PbCaH4 [Pmn21] by PBE+D3(BJ) -> E_form -0.10 eV/atom
TiSiO₄ [Cmmm, no. 65] by PW91 -> calculated band gap 1.11 eV
VOBr, two-dimensional structure, biaxial strain ε_∥ = +1.5% by r2SCAN meta-GGA -> mean nearest-neighbor separation 2.168 Å, separation of the outermost nuclei along the surface normal 5.425 Å, minimum first-shell distance around V 1.987 Å, longest V–X distance (X = first-shell neighbor) 2.120 Å
Sc₂CuGa₈ [P4/mmm, no. 123] by DFT (PBEsol) (remark: doubtful: it includes the strain energy of another functional's geometry) -> E_form -0.42 eV/atom
Cu₂ZnSnSTe₃ [P1, no. 1], uniaxial strain ∥ [001]: -2.4% by DFT (PBEsol) -> longest Cu–X distance (X = first-shell neighbor) 2.582 Å, ⟨ε_⊥⟩ 0.753 %
ZrRuPtSi₂ [I-4m2, no. 119] by PET-OMat-S (machine-learned potential) -> volume 15.8 Å³ per atom
FePd [Pm-3m, no. 221] by SCAN (remark: not the ground state; doubtful: it includes the strain energy of another functional's geometry) -> E_form -0.09 eV/atom
fluorite-type CoSi2 [Fm-3m], +2.4% uniaxial strain along [111], other dimensions held by DFT-LDA -> DOS within ~0.2 eV of E_F 0.342 states/eV per atom, average Fermi velocity 7.448 10⁵ m/s, elastic strain energy 7.123 meV per atom, uniaxial tensile stress (negative in compression) 7.466 GPa
NiSi [Pm-3m, no. 221], in the NiGa lattice by PBE+SOC -> DOS within ~0.2 eV of E_F 0.411 states/eV per atom, largest single-site spin moment (m_max) 0.000 μB
SnSe₂, two-dimensional structure by DFT (PBEsol) -> frequency of the lowest Γ-point optical mode (negative values denote imaginary frequencies) 110.2 cm^-1
La2YAl3O9 [P-3m1], -0.8% uniaxial strain along [11-20] by PBE0@PBE -> calculated smallest valence-to-conduction band gap at the same k-point 5.918 eV
InGa₅N₆ [R3, no. 146] by GLLB-SC -> calculated smallest valence-to-conduction band gap at the same k-point 2.235 eV
Rb₂AuInI₆ [P4/mmm, no. 123] by r2SCAN meta-GGA -> calculated band gap 0.00 eV
InAlN2 [P-6m2] by MACE-MPA-0 (machine-learned potential) -> E_form -0.33 eV/atom
Fe₃C [Pnma, no. 62], (001) biaxial strain, ε = -2.4% by r2SCAN meta-GGA -> total magnetic moment per atom 1.57 Bohr magnetons per atom [measured: unstrained Fe3C (cementite, Pnma): saturation moment per atom = 1.2 μB (291 K, average per Fe atom at 18 C)]
Pb₅S₃Te₂ [R-3m, no. 166] by vdW-DF-cx -> E_form -0.59 eV/atom